{"formula": "monoclinic Na₂HgTiO₄", "sg": "P2/c", "case": "temperature: 300", "xc": "DFT-r2SCAN", "maximum directional lattice thermal conductivity at 300 K from the Boltzmann transport equation with r2SCAN [W/m·K]": 4.27, "lowest principal lattice thermal conductivity at 300 K from the phonon Boltzmann equation with r2SCAN force constants [W/m·K]": 1.80, "κL,max/κL,min at 300 K (r2SCAN, BTE)": 2.37, "mean κ_lat at 300 K with no phonon–isotope scattering (r2SCAN phonon BTE) [W/m·K]": 2.87, "mean fractional phonon linewidth ⟨Γ/ω⟩ at T = 300 K from r²SCAN [%]": 3.6, "ratio of coherence conductivity κc to total lattice thermal conductivity κL at 300 K (BTE with the r2SCAN functional) [%]": 16}
{"formula": "trigonal BaCd₂Bi₂", "sg": "P3̄m1", "xc": "r²SCAN+rVV10", "net magnetic moment μ [μB/atom]": 0.00}
{"formula": "rhombohedral Bi₂TeBr", "sg": "R3̄m", "xc": "optB86b-vdW", "D_calc [g cm⁻³]": 7.40, "E_hull (compound itself excluded from the hull) [meV/atom]": 17, "N(EF) [per eV per atom]": 0.03}
{"formula": "cubic Rh₃H₈", "sg": "Pm3̄m", "xc": "DFT-PBEsol", "coherence length ξ of the defect-free superconductor [nm]": 30, "product λ⟨ω²⟩ of EPC constant and mean square phonon frequency [meV²]": 4591, "Fermi-surface variation of the superconducting energy gap Δ [%]": 47, "defect-free London length λL [nm]": 68, "logarithmic average phonon frequency ω_log [meV]": 38.0}
{"formula": "rhombohedral BaCu₂In", "sg": "R3̄m", "xc": "DFT-PBEsol", "computed bandgap [eV]": 0.00}
{"formula": "rhombohedral Li₂PtAg₂", "sg": "R3̄m", "xc": "phonons alone in r²SCAN, at 300 K", "electron mean free path λ (300 K) [nm]": 27.1}
{"formula": "monoclinic PbCu₂Te₃", "sg": "P2₁/m", "xc": "rev-vdW-DF2", "net magnetic moment μ [μB/atom]": 0.00}
{"formula": "tetragonal Li₃CuCl₄", "sg": "I4/mmm", "xc": "r²SCAN+rVV10", "net magnetic moment μ [μB/atom]": 0.00}
{"formula": "tetragonal Pt₅InP", "sg": "P4/mmm", "case": "wavelength: 633, thickness: 10", "xc": "r²SCAN, from the optical spectrum", "intraband plasma frequency [eV]": 3.48}
{"formula": "monoclinic KAg₃Se₂", "sg": "C2/m", "xc": "r²SCAN, of the electrons alone, at long wavelengths", "refractive index anisotropy (Δn)": 0.289}
{"formula": "trigonal Al₂WO₆", "sg": "P3̄1m", "xc": "DFT-r2SCAN", "ε∞": 4.84, "lowest zone-centre optical mode frequency [cm-1]": 263, "maximum zone-center phonon frequency with LO-TO splitting [cm-1]": 879}
{"formula": "tetragonal TiReAl", "sg": "I4mm", "xc": "DFT-PBEsol", "D_calc [g cm⁻³]": 9.68, "N(EF) [per eV per atom]": 0.14}
{"formula": "cubic Lu₃MnPd₈Sn₄", "sg": "Pm3̄m", "xc": "DFT-r2SCAN", "net magnetic moment μ [μB/atom]": 0.26}
{"formula": "Zr2NbC3", "sg": "P-3m1", "xc": "DFT-r2SCAN", "volume [A^3/atom]": 12.4}
{"formula": "hexagonal LiRh₆SiP₃", "sg": "P6̄m2", "xc": "DFT-r2SCAN", "net magnetic moment μ [μB/atom]": 0.00}
{"formula": "orthorhombic KBaGeP₂", "sg": "Fmmm", "xc": "r²SCAN+rVV10", "computed Kane energy at the minimum direct band gap [eV]": 0.25}